Simulation summary

M06-SX gives Mo3TiS2Te6 [P3m1] a mean density of states in a window of roughly ±0.4 eV centred on EF of 0.123 states/eV per atom.